Calculated properties

Task: estimate the transition-state theory on rev-vdW-DF2//r²SCAN+rVV10 result for the reaction HfCl4 → HfCl3* + Cl* at a full inhibitor layer of HCOOH (bound by HCOOH + OH* → CHO2* + H2O; 6.7 per nm²) on amorphous HfO2 with 6.7×10¹⁴ OH/cm² (1.19 nm² cell, gas at 10 Pa) (remark: not checked against measurements; from a constrained structure, not a true saddle; one patch of a glass that a learned potential made; other bonds change too; with estimated vibrations).
Answer: log10(k/s⁻¹) from the adsorbed state at 250 °C -6.8